Calculated properties

| Crystal | System | Functional | Remark | ΔE‡ for motion of the undefected domain wall, same area of wall [eV] |
|---|---|---|---|---|
| tetragonal Fe-doped PbTiO3 with the Fe_Ti–V_O pair sitting at its 180° (100) domain wall | SrTiO3-clamped a and b, pair at (0.5, 0.5, 0.5) and (0.5, 0, 0.5) of nonpolar parent cell, total charge +1, DW area 65 Å²/pair, moving DW kept flat | PBEsol on r2SCAN+rVV10 geometries | not checked against measurements | 0.317 |
| polar orthorhombic Pca2₁ HfO2 with an O vacancy at the 180° domain wall on (010) | same tetragonal distortion in both domains, no polar-layer offset, q = +2, defect at nonpolar parent coordinates (0.25, 0.25, 0.25), 4-coordinate O site, 53 Å² of DW per defect, DW motion without O leaving its cation tetrahedron | HSE06 on r2SCAN+rVV10 geometries | not checked against measurements | 0.254 |
| vacant O site at the (10-10)-oriented 180° domain wall in w-ZnO | zigzag inversion domain wall IDB*, defect charge +2, one defect in every 101 Å² of wall plane, wall held planar throughout its motion | HSE06 on r2SCAN+rVV10 geometries | not checked against measurements | 1.474 |
| polar orthorhombic Pca2₁ HfO2 with Al on an Hf site paired with a vacant O site at the 180° domain wall on (010) | tetragonal mode preserved across the wall, polar layers in registry, charge state +1, defect pair at (0, 0, 0) and (0.25, -0.25, 0.25) in the nonpolar parent cell, 3-fold coordinated O site, one pair per 53 Å² of wall, wall motion with O remaining inside its cation tetrahedron | PBEsol on r2SCAN+rVV10 geometries | not checked against measurements | 0.234 |
| polar orthorhombic Pca2₁ HfO2 with La on an Hf site paired with a vacant O site at the 180° domain wall on (010) | Pbca-like wall with tetragonal mode reversed and polar layers in registry, q = +1, defect pair at (0, 0, 0) and (0.25, -0.25, 0.25) in the nonpolar parent cell, 3-fold coordinated O site, one pair per 53 Å² of wall, wall motion with O passing through the cation plane | HSE06 on r2SCAN+rVV10 geometries | not checked against measurements | 0.930 |
| polar orthorhombic Pca2₁ HfO2 with Y on an Hf site paired with a vacant O site at the 180° domain wall on (100) | tetragonal mode preserved across the wall, polar layers in registry, charge state +1, defect pair at (0.5, 0, 0.5) and (0.25, -0.25, 0.25) in the nonpolar parent cell, 3-fold coordinated O site, one pair per 51 Å² of wall, wall motion with O remaining inside its cation tetrahedron | r2SCAN on r2SCAN+rVV10 geometries | not checked against measurements; depends on the cell's width | 0.321 |
| polar orthorhombic Pca2₁ ZrO2 with Al on an Zr site paired with a vacant O site at the 180° domain wall on (100) | tetragonal mode preserved across the wall, polar layers in registry, charge state +1, defect pair at (0, 0, 0) and (0.25, -0.25, 0.25) in the nonpolar parent cell, 3-fold coordinated O site, one pair per 51 Å² of wall, wall motion with O remaining inside its cation tetrahedron | HSE06 on r2SCAN+rVV10 geometries | not checked against measurements; depends on the cell's width | 0.210 |
| lanthanum substituted on the hafnium site at the 180° domain wall on (010) in ferroelectric Pca2_1 Hf0.5Zr0.5O2 | tetragonal pattern preserved, polar layers aligned, layered cation ordering alternating along c, charge state -1, defect at (0, 0, 0) in the nonpolar parent cell, one defect per 53 Å² of wall area, wall motion with O remaining inside its cation tetrahedron | r2SCAN+rVV10 | not checked against measurements | 0.141 |
| Mo in place of Nb at the 180° domain wall on (11-20) in R3c LiNbO3 | the Y wall, charge +1, defect at (0, 0, 0) of the non-polar parent's rhombohedral cell, one defect per 82 Å² of wall | LDA on r2SCAN+rVV10 geometries | not checked against measurements | 0.141 |
| nitrogen substituted on the oxygen site at the 180° domain wall on (100) in ferroelectric Pca2_1 Hf0.5Zr0.5O2 | with the tetragonal pattern reversed and the polar layers in register, cations ordered in planes that alternate along c, charge -1, defect at (0.25, 0.25, 0.25) of the non-polar parent's cell, 4-fold O site, one defect per 51 Å² of wall, wall moving with oxygen crossing the cation plane | r2SCAN on r2SCAN+rVV10 geometries | not checked against measurements | 0.105 |
| yttrium substituted on the hafnium site at the 180° domain wall on (100) in ferroelectric Pca2_1 Hf0.5Zr0.5O2 | with the tetragonal pattern reversed and the polar layers in register, cations ordered in planes that alternate along c, charge -1, defect at (0, 0, 0) of the non-polar parent's cell, one defect per 51 Å² of wall, wall moving with oxygen crossing the cation plane | HSE06 on r2SCAN+rVV10 geometries | not checked against measurements | 0.106 |
| vacant N site at the (10-10)-oriented 180° domain wall in w-AlN | zigzag inversion domain wall IDB*, defect charge +1, one defect in every 185 Å² of wall plane, wall held planar throughout its motion | LDA on r2SCAN+rVV10 geometries | not checked against measurements | 5.791 |
| polar orthorhombic Pca2₁ Hf0.5Zr0.5O2 with Al on an Hf site paired with a vacant O site at the 180° domain wall on (100) | with the tetragonal pattern reversed and the polar layers in register, cations ordered in planes that alternate along c, charge +1, defect at (0, 0, 0) and (-0.25, -0.25, 0.25) of the non-polar parent's cell, 3-fold O site, one defect per 51 Å² of wall, wall moving with oxygen crossing the cation plane | r2SCAN on r2SCAN+rVV10 geometries | not checked against measurements | 0.105 |
| Sn-on-Nb substitutional defect at the 180° ferroelectric domain wall parallel to (11-20) in R3c LiNbO3 | Y-type domain wall, defect charge -1, position (0, 0, 0) referred to the paraelectric parent's rhombohedral cell, one defect per 82 Å² in the wall plane | r2SCAN on r2SCAN+rVV10 geometries | not checked against measurements | 0.214 |
| strontium substituted on the hafnium site at the 180° domain wall on (010) in ferroelectric Pca2_1 HfO2 | defect at (0, 0, 0) of the nonpolar prototype cell, charge state -2, one per 106 Å² of a Pbca-type wall that reverses the tetragonal pattern, keeps polar-layer registry and moves with O crossing the cation plane | LDA on r2SCAN+rVV10 geometries | not checked against measurements | 1.542 |
| hydrogen substituted on the oxygen site at the 180° domain wall on (100) in ferroelectric Pca2_1 HfO2 | with the tetragonal pattern reversed and the polar layers in register, charge +1, defect at (0.25, 0.75, 0.25) of the non-polar parent's cell, 3-fold O site, one defect per 51 Å² of wall, wall moving with oxygen crossing the cation plane | r2SCAN+rVV10 | not checked against measurements | 0.097 |